formula & symmetry & functional & remark & result \\
\hline
HfRb$_2$Sc$_2$Te$_6$ & No. 12 & r2SCAN+rVV10 & - & nearest-neighbour bond length d(Hf–Te) 2.89 angstrom; nearest-neighbour bond length d(Sc–Te) 2.93 angstrom; nearest-neighbour bond length d(Rb–Te) 3.59 angstrom \\
Cu$_3$Nb$_2$O$_8$ & No. 2 & r2SCAN shifted to the HSE06 gap & - & RI at 589 nm (vibration direction 49° from a) 1.98; principal index of refraction at λ = 589 nm with vibration direction 37° from c 2.11; RI at 589 nm (vibration direction 46° from a) 2.22 \\
Mn2SnF6 & C2/m & r2SCAN+U & - & mean Mn spin magnetic moment including the spin polarization it induces 5 Bohr magnetons \\
Na3 Pm2 Pr1 S6 & C2/m, #12 & r2SCAN shifted to the HSE06 gap & 4f levels left out & absorption threshold for vertical transitions at α = 1 μm⁻¹ 3.69 eV; calculated onset–gap separation (E$_{onset}$ − E$_{gap}$) 0.61 eV; absorption threshold for vertical transitions at α = 10 μm⁻¹ 3.75 eV; α$_{direct}$ at λ = 589 nm 0.00 per μm; theoretical maximum power conversion efficiency of a 0.5 μm thick solar cell from direct absorption 0.5 % \\
F$_6$Fr$_2$IrRb & No. 225 & DFT-r2SCAN & - & ⟨V$_{Bader}$⟩(Fr) 38.8 Å3; ⟨V$_{Bader}$⟩(Rb) 23.2 Å3; ⟨V$_{Bader}$⟩(Ir) 13.7 Å3; ⟨V$_{Bader}$⟩(F) 15.1 Å3 \\
PaScSe$_4$ & No. 12 & r2SCAN+SOC & - & SOC-induced valence-band spin splitting 0.00 meV; coefficient α of the SOC-induced valence-band spin splitting 0.00 eV Å; spin-splitting energy ΔE (CB) 0.00 meV; CB spin-splitting coefficient α 0.00 eV Å \\
Ni$_2$PdPt & No. 47 & DFT-r2SCAN & - & V$_{zz}$(Ni) 2.88 ×10²¹ V/m²; EFG asymmetry parameter η at the Ni site 0.44; absolute value of the nuclear quadrupole coupling constant of nickel 11.3 MHz; highest pure quadrupole resonance frequency of nickel 5.82 MHz; V$_{zz}$(Pd) 1.67 ×10²¹ V/m²; EFG asymmetry parameter η at the Pd site 0.63 \\
BrHg$_2$In & No. 63 & r2SCAN+rVV10 & - & occupied Br 4p band center relative to the Fermi level -3.83 eV \\
BaCaCuTe$_3$ & No. 63 & r2SCAN+rVV10 & - & unscreened Drude ħω_p 1.91 eV; smallest principal Drude plasma energy ħω_p 1.17 eV; energy of the lowest plasmon mode 13.32 eV; solar absorptance of an opaque sample 73 %; visible light transmittance of a 10 nm film 88 %; hyperbolic bandwidth 0.00 eV \\
Ni$_6$P$_2$Sb$_4$Sr$_3$ & No. 71 & DFT-r2SCAN & - & ⟨V$_{Bader}$⟩(Sr) 18.2 Å3; ⟨V$_{Bader}$⟩(Ni) 14.4 Å3; ⟨V$_{Bader}$⟩(Sb) 28.1 Å3; ⟨V$_{Bader}$⟩(P) 18.0 Å3 \\
Br$_4$GaNa$_3$ & No. 65 & r2SCAN+rVV10 & - & V$_{zz}$(Ga) 0.22 ×10²¹ V/m²; EFG asymmetry parameter η at the Ga site 0.35; absolute value of the nuclear quadrupole coupling constant of gallium 0.928 MHz; highest pure quadrupole resonance frequency of gallium 0.473 MHz \\
C$_6$H$_8$GdNO$_9$S & No. 2 & r2SCAN+rVV10 & - & gadolinium 4f occupation number per atom 7.0; DOS-weighted average of E − E$_{VBM}$ over occupied Gd 4f states -2.71 eV; carbon 2p occupation number per atom 2.5; DOS-weighted average of E − E$_{VBM}$ over occupied C 2p states -5.14 eV; oxygen 2p occupation number per atom 4.8; DOS-weighted average of E − E$_{VBM}$ over occupied O 2p states -3.33 eV \\